Simulation summary

Within transition-state theory on r²SCAN+rVV10, Bi/Au(111) (single adatom, B step, triangular microfacet) (remark: this method missed its lab check on barriers; only a scale, as the barrier is under 3 kT) is found to have a rate per path of hopping on the terrace (250 °C) of 1.7e+11 s⁻¹ and a rate per path of hopping on the terrace (400 °C) of 2.9e+11 s⁻¹. Within transition-state theory on PBEsol, Ta/Ru(0001) (single adatom, B step, triangular microfacet) (remark: the same calculation in r2SCAN+rVV10 missed its lab check on barriers) is found to have a rate per path of hopping on the terrace (25 °C) of 4200 s⁻¹, a rate per path of hopping on the terrace (100 °C) of 240000 s⁻¹, a rate per path of hopping on the terrace (250 °C) of 2.3e+07 s⁻¹ and a rate per path of hopping on the terrace (400 °C) of 3e+08 s⁻¹.